First-principles data

gaseous Ir(SiHF2)(CO)4; ωB97X-D3(BJ); dipole moment μ: 3.09 D
gaseous WH2(CH3S)Cp; ωB97X-D3(BJ); dipole moment μ: 3.42 D
gaseous Al(CH3CH(CH3)O)(Si(OH)3)(CH3); ωB97X-D3(BJ); dipole moment μ: 1.85 D
gaseous RhH(SiCl3)Cp(CO); ωB97X-D3(BJ); dipole moment μ: 5.15 D
gaseous Al2(C5H10N)2(Me)4 (C5H10N has SMILES [NH-]C1CCCC1), from the crystal with space group P41212, 4 formula units per primitive cell; rev-vdW-DF2; dipole moment μ: 0.20 D; harmonic frequency of the softest vibrational mode: 25 1/cm; mean Al-C bond length: 1.975 Å; mean Al-N bond length: 1.975 Å